Simulation summary

PET-OMat-S (machine-learned potential) predicts that HgAu2SiSTe2Se (Cm, No. 8) (remark: doubtful: the cell and its end members may not have kept one structure) has an energy relative to the composition-weighted average of Au2HgSiSSe3 and Au2HgSiSTe3 in their Cm forms of 4.721 meV atom⁻¹.